Simulation summary

largely disordered RuZr on amorphous HfO2, interfacial oxygen 4.5 nm⁻²; r²SCAN (remark: a learned potential made the glass; this method failed its lab check); effective workfunction Φ_eff: 4.040 eV
amorphous La0.8Nb0.2O1.7 on monolayer WS2; r²SCAN with hybrid band edges (remark: a learned potential made the glass; this method failed its lab check); conduction-edge offset (La0.8Nb0.2O1.7 relative to WS2): 3.035 eV; valence-edge offset (barrier for holes): 0.305 eV
Au5Sn deposited on GaN(000-1); r²SCAN with HSE06 band edges (remark: this method failed its lab check); barrier height Φ_Bn: 1.53 eV; barrier height Φ_Bp: 1.62 eV
orthorhombic RuB2(110)/tetragonal InGaP2(112) [zincblende (110)] interface; r²SCAN+rVV10 (remark: this method failed a lab check: work of separation); work of separation (WoS): 2.08 J/m^2
tetragonal ScVO4(110)/orthorhombic LaInO3(110) interface; r²SCAN+rVV10; work of separation (WoS): 1.56 J/m^2; minimum interfacial distance: 1.95 Å; interface dipole potential: 1.98 eV
cubic Bi4Si3O12(100)/hexagonal CdSe(11-20) interface; r²SCAN+rVV10; work of separation (WoS): 0.49 J/m^2; minimum interfacial distance: 2.12 Å; interface dipole potential: -0.62 eV
orthorhombic HfSi2(001)/orthorhombic Si2N2O(100) interface; r²SCAN+rVV10; minimum interfacial distance: 1.65 Å
t-ZrO2(101)/cubic NiAl(111) interface; r²SCAN+rVV10 (remark: an idealized interface; this method failed its lab check); inverse interface capacitance 1/C_i (ions frozen): -0.4 m²/F; clamped-ion EOT penalty: -0.1 Å